Calculated properties

Task: estimate the PBEsol result for the defect of charge −1 in silicon comprising 3 added B, 1 added Ga and 3 missing Si (geometry 985333).
Answer: E − E_initial 0.04 eV